First-principles data

Calculations on AgCuAl2Te4 in I-4 with HSE06 with spin-orbit coupling yield a calculated bandgap energy of 1.91 eV.